| crystal | symmetry | system | method | remark | result |
|---|---|---|---|---|---|
| (100)-oriented B1 La1 N1 Pt1 surface | P4/nmm, No. 129 | 5.7 Å thick film | DFT (PBEsol) | doubtful | density of electronic states g(E) within roughly 0.2 eV on either side of the Fermi level 0.408 states/eV per atom |
| O2 Te1 Y2 | I4/mmm, No. 139 | neutral H_i defect, 25 atoms per supercell, pure elements as reference | PET-MAD-S 1.6 (machine-learned potential) | - | energy of formation 1.4 eV |
| SrCu2In5 | C2/m | - | r2SCAN+SOC | - | computed band gap 0.0 eV |
| Cr1 Pd6 Sn1 | P4/mmm, No. 123 | neutral v_Pd defect (next to 8 Pd and 4 Sn), 32-site supercell | r2SCAN meta-GGA | - | density of electronic states g(E) within roughly 0.4 eV on either side of the Fermi level 0.865 states/eV per atom; degree of spin polarisation around EF 40.85 %; total spin magnetic moment of the cell 13.45 μ_B; highest spin magnetic moment among all atomic sites 3.516 μ_B |
| Al1 In1 Sc1 Y1 | P4mm, No. 99 | Hg_In defect, site fraction 1/8 | DFT (PBEsol) | - | substitution energy -0.1 eV |
| (100)-oriented Sn1 V5 surface | Cmmm, No. 65 | 8.7 Å thick film | r2SCAN+D3(BJ) | - | surface energy 2.8 J m-2 |
| In2 Nb5 | C2/m, No. 12 | - | r2SCAN+SOC | - | volume 19 Å³/atom |
| Br1 Cl5 N2 Y4 | Cm, No. 8 | - | HSE06 hybrid DFT | doubtful: it includes the strain energy of another functional's geometry | excess enthalpy over a mechanical mixture of C2/m Y2NCl3 and C2/m Y2NBr3 -1.095 meV atom⁻¹ |